Calculated properties

We ran r²SCAN on TbAg2Si2 (No. 139) and found that its real permittivity ε′ at 633 nm is 0.01 and its ε2 at 633 nm is 16. When V2CoRhGe2 (No. 6) is calculated with r²SCAN, the average volume of vanadium atoms by Bader partitioning is 10.5 Å3, the average volume of cobalt atoms by Bader partitioning is 14.1 Å3, the average volume of rhodium atoms by Bader partitioning is 19.3 Å3 and the average volume of germanium atoms by Bader partitioning is 17.1 Å3. We ran r²SCAN on SrLa5In4 (P4/mmm) and found that its Drude plasma frequency is 1.95 eV, its rms Fermi velocity ⟨v_F²⟩^(1/2) is 3.41 ×10⁵ m/s, its ρ0λ product is 54.2 ×10⁻¹⁶ Ω m², its ħω_p,min is 0.93 eV, its largest principal value of ωp is 2.30 eV and its ρλ along the most favorable axis is 40.3 ×10⁻¹⁶ Ω m². We ran r2SCAN+rVV10 on K3ScBr6 (No. 14) and found that its density-of-states mass of conduction electrons is 7.8 m₀, its NC (300 K) is 5.4e+20 cm⁻³, its CB1–CB2 separation is 0.00 eV, its hole effective mass mp* is 13 m₀, its hole density-of-states effective mass is 15 m₀ and its NV (300 K) is 1.5e+21 cm⁻³. We ran r2SCAN+rVV10 on Fr2Pa2S5 (Cmce) and found that its calculated minimum vertical gap between the valence and conduction bands is 0.26 eV and its calculated band gap including spin-orbit coupling is 0.09 eV. When MgNb2C (No. 194) is calculated with r²SCAN, the volume-normalized absorption cross section of a small nanosphere in water (400–700 nm) is 17 μm²/μm³ and the volume-normalized absorption cross section of a small nanosphere in water (700–1350 nm) is 5.5 μm²/μm³. We ran r²SCAN on La2RhAuCd4 (Amm2) and found that its bulk resistivity times mean free path along the axis where the product is largest is 45.3 ×10⁻¹⁶ Ω m². We ran r2SCAN+rVV10 on Ba2TaSe2S2 (No. 139) and found that its Ta NQCC (absolute value) is 862 MHz, its position of the highest-frequency peak in the tantalum NQR spectrum is 185 MHz, its main component Vzz of the EFG tensor at Se is 7.95 ×10²¹ V/m², its asymmetry parameter of the electric field gradient at Se is 0.00, its main component Vzz of the EFG tensor at S is -1.74 ×10²¹ V/m² and its asymmetry parameter of the electric field gradient at S is 0.96. We ran r2SCAN+U+rVV10 on C14H20MnN2O14 (P-1) and found that its E_f is -0.62 eV atom⁻¹. We ran r²SCAN on Sc2MgRh5B2 (No. 127) and found that its V/N is 13.4 Å^3/atom. We ran r2SCAN+rVV10 on NaLiPuBr6 (No. 163) and found that its spontaneous magnetization is 0.17 T. We ran r2SCAN+U on Mn5Cr3O16 (No. 8) and found that its G-modulus is 86.7 GPa, its modulus of elasticity in tension is 217 GPa, its Poisson's ratio is 0.25, its ρ_calc is 4.65 g/cm3, its bulk modulus B is 144 GPa and its universal anisotropy is 0.17. We ran r²SCAN on K2RhCl2F4 (No. 139) and found that its occupation n_2p per F atom is 5.6 and its VBM-referenced center of mass of the occupied F 2p partial DOS is -3.80 eV. When Hg2BrF (No. 8) is calculated with r²SCAN, the r2SCAN Eg w/o SOC is 2.02 eV. When SrYNi2P2 (P-3m1) is calculated with r²SCAN, the shortest Ni–P bond length is 2.25 Å, the shortest Y–Ni bond length is 2.95 Å and the shortest Sr–P bond length is 3.18 Å. We ran r²SCAN on La8YMg2 (No. 12) and found that its Fermi-level DOS projected onto La 5d orbitals (per eV per La atom) is 1.10, its Fermi-level DOS projected onto La 4f orbitals (per eV per La atom) is 0.11 and its Fermi-level DOS projected onto Y 4d orbitals (per eV per Y atom) is 0.88. We ran r2SCAN+rVV10 on Ag2AuAsSe4 (No. 82) and found that its Fermi-level DOS projected onto Ag 4d orbitals (per eV per Ag atom) is 0.008, its Fermi-level DOS projected onto Au 5d orbitals (per eV per Au atom) is 0.018, its Fermi-level DOS projected onto As 4s orbitals (per eV per As atom) is 0.00, its Fermi-level DOS projected onto As 4p orbitals (per eV per As atom) is 0.001 and its Fermi-level DOS projected onto Se 4p orbitals (per eV per Se atom) is 0.020. When Cs2KNaSe2 (No. 72) is calculated with r2SCAN+rVV10 shifted to the HSE06 gap, the direct absorption onset at α = 1 μm⁻¹ is 3.26 eV, the calculated absorption onset relative to the band gap is 0.18 eV, the direct absorption onset at α = 10 μm⁻¹ is 3.81 eV, the α_dir(589 nm) is 0.00 per μm and the limiting efficiency of a 0.5-micrometre-thick solar cell based on the direct absorption spectrum is 2.3 %. When MgHfIrGa (No. 216) is calculated with r²SCAN, the G-modulus is 44.1 GPa, the modulus of elasticity in tension is 120 GPa, the Poisson's ratio is 0.36, the ρ_calc is 11.6 g/cm3, the bulk modulus B is 144 GPa and the universal anisotropy is 3.1. We ran r2SCAN+rVV10 shifted to the HSE06 gap on C10H15Br2Cl3O (No. 4) and found that its refractive index n (λ → ∞) is 1.70, its ion-clamped dielectric constant is 2.88, its 589 nm refractive index is 1.72, its long-wavelength birefringence is 0.114, its Δn at 589 nm is 0.128 and its V-number is 41. We ran r2SCAN+rVV10 shifted to the HSE06 gap on RbLiPtBr6 (No. 149) and found that its RI at 589 nm (polarization ⊥ c) is 2.20 and its refractive index nc at 589 nm is 2.10. When MnPt5 (No. 12) is calculated with r²SCAN, the V/N is 15.1 Å^3/atom. When CrGeSe3 (No. 148) is calculated with r2SCAN+rVV10 shifted to the HSE06 gap, the RI at 589 nm (polarization ⊥ c) is 3.90 and the refractive index nc at 589 nm is 3.29. When Sr2MnTiO5 (No. 46) is calculated with r2SCAN+U, the single-crystal elastic constant C11 is 201 GPa, the single-crystal elastic constant C12 is 103 GPa, the single-crystal elastic constant C13 is 90.7 GPa, the single-crystal elastic constant C22 is 186 GPa, the single-crystal elastic constant C23 is 57.1 GPa and the single-crystal elastic constant C33 is 202 GPa. When Ag5Al2F12 (No. 12) is calculated with r²SCAN, the main component Vzz of the EFG tensor at Al is -3.07 ×10²¹ V/m², the asymmetry parameter of the electric field gradient at Al is 0.62, the Al NQCC (absolute value) is 10.9 MHz and the position of the highest-frequency peak in the aluminum NQR spectrum is 3.06 MHz. When SrZnSbF (No. 129) is calculated with r2SCAN shifted to the HSE06 gap, the calculated absorption onset relative to the band gap is 2.07 eV, the direct absorption onset at α = 10 μm⁻¹ is 2.81 eV, the α_dir(589 nm) is 0.22 per μm and the limiting efficiency of a 0.5-micrometre-thick solar cell based on the direct absorption spectrum is 1.9 %. When Ta4Nb2Zn3C3 (No. 15) is calculated with r²SCAN, the bulk resistivity times mean free path along the axis where the product is largest is 35.0 ×10⁻¹⁶ Ω m². When Eu2MgWO6 (No. 87) is calculated with r²SCAN, the E_f is -3.00 eV atom⁻¹. When Ag2PO4 (P-1) is calculated with r²SCAN, the E_f is -1.31 eV atom⁻¹. We ran r²SCAN on TaPt6Cu5 (Cmmm) and found that its ⟨q_Bader⟩(Ta) is 1.85 e, its ⟨q_Bader⟩(Pt) is -0.59 e and its ⟨q_Bader⟩(Cu) is 0.34 e. When MgHfPdAg (No. 216) is calculated with r²SCAN, the shortest Hf–Ag bond length is 2.85 Å, the shortest Hf–Pd bond length is 2.85 Å and the shortest Mg–Pd bond length is 2.85 Å. We ran r2SCAN + spin-orbit coupling on CsRbGeO3 (No. 12) and found that its VB spin splitting is 0.00 meV, its coefficient α of the SOC-induced valence-band spin splitting is 0.00 eV Å, its conduction-band spin splitting is 0.00 meV and its k-linear conduction-band spin-splitting coefficient is 0.00 eV Å.